We ran transition-state theory on ωB97M(2)//PBE0-D3(BJ) on the gas-phase reaction LaEt3 → LaHEt2 + C2H4 (remark: not checked against measurements; the saddle lies below the separated products) and found that its log10 k_uni (s⁻¹) in the high-pressure limit at 200 °C is 3.9, its log10 k_uni (s⁻¹) in the high-pressure limit at 300 °C is 5.6 and its log10 k_uni (s⁻¹) in the high-pressure limit at 400 °C is 6.8. We ran transition-state theory on ωB97M-V//PBE0-D3(BJ) on the gas-phase reaction SbH2Et → SbH3 + C2H4 (remark: not checked against measurements) and found that its log10 k_uni (s⁻¹) in the high-pressure limit at 200 °C is -15.3, its log10 k_uni (s⁻¹) in the high-pressure limit at 300 °C is -10.2 and its log10 k_uni (s⁻¹) in the high-pressure limit at 400 °C is -6.7.